With B2GP-PLYP-D3(BJ)//ωB97X-D3(BJ), we obtain for the gas-phase dissociative electron attachment e⁻ + BMe2(NMe3) → BMe(NMe3) + CH3⁻ (remark: not checked against measurements) a thermodynamic threshold (T = 0 K) of 3.73 eV.
Calculations on the gas-phase ion-pair formation e⁻ + BCl2(OH2) → BCl(OH2)⁺ + Cl⁻ + e⁻ with ωB97M-V//ωB97X-D3(BJ) (remark: not checked against measurements) yield a thermodynamic threshold (T = 0 K) of 7.41 eV.
With PBE0-D3(BJ)//ωB97X-D3(BJ), we obtain for the gas-phase dissociative ionization e⁻ + Htfac → CH3C(O)CHC(CF2)OH⁺ + F + 2 e⁻ (parent molecule: trifluoroacetylacetone (enol)) a thermodynamic threshold (T = 0 K) of 12.76 eV.
With PBE0-D3(BJ)//ωB97X-D3(BJ), we obtain for the gas-phase dissociative electron attachment e⁻ + RhCp(PMe3) → Rh(PMe3) + Cp⁻ (remark: not checked against measurements; a ground state's spin is unsure) a thermodynamic threshold (T = 0 K) of 1.21 eV.
With PBE0-D3(BJ)//ωB97X-D3(BJ), we obtain for the gas-phase dissociative ionization e⁻ + BF3(NHMe2) → BF2(NHMe2)⁺ + F + 2 e⁻ (remark: not checked against measurements) a thermodynamic threshold (T = 0 K) of 12.16 eV.
Calculations on the reaction ReO3F(g) + e⁻ → ReO3⁺(g) + F(g) + 2e⁻ with CCSD(T)//ωB97X-D3(BJ) (remark: not checked against measurements; some of this molecule's thresholds have a large triples correction) yield a thermodynamic threshold (T = 0 K) of 15.79 eV.
Calculations on the gas-phase dissociative ionization e⁻ + SiH2(nBu) → SiH(nBu)⁺ + H + 2 e⁻ with PBE0-D3(BJ)//ωB97X-D3(BJ) (remark: not checked against measurements) yield a thermodynamic threshold (T = 0 K) of 10.20 eV.
Calculations on the gas-phase dissociative ionization e⁻ + Ta(O)H(OiPr)2 → TaH(OiPr)2 + O⁺ + 2 e⁻ with B2GP-PLYP-D3(BJ)//ωB97X-D3(BJ) (remark: not checked against measurements; a ground state's spin is unsure) yield a thermodynamic threshold (T = 0 K) of 22.26 eV.